Calculated properties

[GGA-PBEsol] FePtNi (I4mm): formation energy from the elements = -0.11 eV atom⁻¹
[r²SCAN] La2YMoO6 (P1) (remark: not the ground state): ρ = 5.958 g cm⁻³, mean distance to the closest neighbouring atom = 2.201 Å, a-axis length = 6.776 Å, lattice parameter b = 6.784 Å, lattice constant c = 6.817 Å, average distance between Y and its 6 nearest neighbours = 2.305 Å
[GGA-PBEsol] CdGeN2 (I-42d, no. 122): formation energy from the elements = -0.07 eV atom⁻¹
[PET-OMat-S (machine-learned potential)] NbPt2Cu (Pmmm): cell volume per atom = 15.2 Å^3/atom
[GGA-PBEsol] AlZn3 (R-3m, no. 166): isotropic aggregate VS = 1.586 km/s, Debye characteristic temperature from elastic data = 218.4 K
[r²SCAN] As6Ca3W2 (I4/mmm, no. 139) (remark: without LO-TO splitting): highest-frequency Γ mode without LO–TO splitting = 322 cm^-1
[GGA-PBEsol] Ag3Sb (Pmmn), +2.25% biaxial strain in the (010) plane: calculated band gap = 0.00 eV; vs experimental value: unstrained Ag3Sb (phase not stated): band gap 0 eV (metallic, no gap)
[r²SCAN] Ti8CN (Fm-3m): cell volume per atom = 14.7 Å^3/atom
[MACE-MPA-0 (machine-learned potential)] AsHfPTa (P-6m2, no. 187): shear modulus (VRH average) = 77.79 GPa, Young's modulus (Voigt–Reuss–Hill average) = 197.4 GPa, C11 = 197.8 GPa, C12 = 82.38 GPa, C13 = 124.7 GPa, C33 = 260.2 GPa
[GGA-PBEsol] CdHgSe4Zn2 (Cm, no. 8), +2% [100] uniaxial strain: cell volume per atom = 25.4 Å^3/atom
[PBEsol+D3(BJ)] InGa2Al3Sb6 (P3m1): cell volume per atom = 28.8 Å^3/atom
[r2SCAN+D3(BJ)-ATM] CLu2 (P-3m1, no. 164): formation energy from the elements = -0.50 eV atom⁻¹
[DD-r2SCANH] In3Al2P4Sb (Imm2), +0.8% uniaxial strain along [100]: calculated band gap = 1.48 eV
[WC] TiAl3-type Pt3Ta, using the VPt3 cell parameters: calculated band gap = 0.00 eV
[GGA-PBEsol] N6TaTiZr4 (P4mm, no. 99): formation energy from the elements = -1.76 eV atom⁻¹
[r²SCAN] Cd3Se4Zn (P-4m2, no. 115): cell volume per atom = 27.2 Å^3/atom